Computed values

Task: estimate the PBEsol on HSE06 geometries result for interstitial Ni in 4H-SiC [P63mc] (4H polytype, charge +1, spin 1/2, about Cs symmetry).
Answer: net spin on all the C atoms 0.61 electrons, net spin on all the Ni atoms 0.29 electrons and net spin on all the Si atoms 0.09 electrons

Q: What does PBEsol on HSE06 geometries give for a carbon–phosphorus defect pair (C_O–P_Si) in alpha-quartz silica (charge state +1, total spin 1, approximate point group C1)?
A: The net spin on all the C atoms is 1.59 electrons, the net spin on all the O atoms is 0.31 electrons, the net spin on all the P atoms is 0.07 electrons and the net spin on all the Si atoms is 0.03 electrons.

Task: estimate the PBEsol on HSE06 geometries result for copper on a lattice site (Cu_C) in diamond (carbon) (charge -1, spin 1, about C2v symmetry).
Answer: net spin on all the C atoms 1.45 electrons and net spin on all the Cu atoms 0.55 electrons

Q: What does r2SCAN on HSE06 geometries give for a carbon–oxygen defect pair (C_Si–O_N) in beta-silicon nitride (net charge -2, electron spin 1/2, host N site with 3 bonds to Si averaging 1.74 Å, symmetry close to C1)?
A: The net spin on all the C atoms is 0.70 electrons, the net spin on all the N atoms is 0.18 electrons, the net spin on all the O atoms is 0.03 electrons and the net spin on all the Si atoms is 0.09 electrons.